Simulation summary

Task: estimate the PET-OMAD-S (machine-learned potential) result for orthorhombic Mo₂TiNb in Imm2, No. 44.
Answer: volume per atom 15.9 Å3/atom

Task: estimate the PBEsol+SOC result for Heusler SnCo₂Mn (-1.5% biaxial strain in the (001) plane).
Answer: magnetization M 1.25 μ_B/atom
When unstrained SnCo2Mn (Fm-3m) is measured, the saturation moment per atom is 1.27 μB.

Q: What does r²SCAN give for orthorhombic MoCoTi in Imma, No. 74?
A: The volume per atom is 14.3 Å3/atom.

Q: What does PBEsol+D3 give for orthorhombic Hg₃K₃Rb₃TeSe₂ in Imm2, No. 44 (remark: doubtful)?
A: The m_e* is 0.41 m0.

Task: estimate the PBEsol result for monoclinic PbZrSr₂O₆ in Pm, No. 6.
Answer: v_t (polycrystal) 2.204 km s⁻¹ and θ_D from the mean sound velocity 276.8 K

Q: What does PBEsol give for tetragonal Al₂GaIn₂P₅ in I4̄m2, No. 119 (+0.75% shear strain between [110] and [001])?
A: The lowest optical phonon frequency at Γ (imaginary shown as negative) is 58.21 1/cm, the mean clamped-ion dielectric constant is 9.818 and the long-wavelength index of refraction (isotropic average) is 3.133.

Q: What does CAM-B3LYP give for monoclinic SnBeBaO₄ in Cm, No. 8?
A: The calculated E_gap is 7.54 eV.

Q: What does r²SCAN give for TiNbCN in P21/m?
A: The electron-phonon mass enhancement parameter λ is 0.656 and the electronic mean free path at T = 300 K is 4.352 nm.

Task: estimate the v2-sregTM result for HgZn2Sn2Te5 in Imm2.
Answer: calculated E_gap 0.00 eV

Q: What does HISS give for tetragonal Rh₂CoTi₃ in P4/mmm, No. 123?
A: The volume per atom is 14.4 Å3/atom.

Q: What does HSE06 give for monoclinic Rb₄HClBr₂ in P2/m, No. 10 (on the lattice of K4HClBr2)?
A: The calculated minimum direct energy gap is 5.126 eV.

Task: estimate the LDA result for Ba2CuO3 in Immm (+1% uniaxial strain along [001], other dimensions held).
Answer: calculated E_gap 0.00 eV